Task: estimate the PET-OMat-S+D3(BJ) (machine-learned potential) result for In2SSe2 (P-3m1, No. 164) ((0001) biaxial strain, ε_∥ = +2%, ε_⊥ = 0).
Answer: strain energy E_s 7.859 meV/atom and average in-plane stress (σ_xx + σ_yy)/2 (tensile > 0) 2.469 GPa